{"formula": "tetragonal Al₂Co₃Fe(110) surface", "sg": "P4/mmm, tetragonal", "xc": "PET-MAD, on structures that it relaxed and DFT didn't", "remark": "on (110), next to Co and Fe", "activation energy for N₂* dissociation (ML potential energies and geometries) [eV]": 0.59, "transition-state energy ETS for dissociative adsorption of N₂ (ML force field for both relaxation and energies) [eV]": -0.316}